MgO in Fm-3m, B on Mg's site next to B on Mg's site, charge 0, C2 symmetry, local vibrational mode: the 6th highest of 6 by r2SCAN (remark: its lab check passed, but had no case like this; the structure may be metastable in r2SCAN; may lie within the host's longitudinal optical band) -> isotope shift of the harmonic wavenumber (¹⁰B in place of ¹¹B at both of the defect's B) 17.6 cm-1, isotope shift of the harmonic wavenumber (¹⁸O in place of ¹⁶O at an O 1.49 Å from the defect's B) -3.8 cm-1